Simulation summary

When Zn at the Σ7(321)[-111] symmetric tilt GB in fcc Cu (GB solute coverage = 1.05 atoms nm⁻²) is calculated with GGA-PBEsol (remark: the same calculation in r2SCAN missed its lab check), the solute segregation energy from its most stable site in bulk Cu to the most favourable segregation site (negative for exothermic segregation) is -0.15 eV.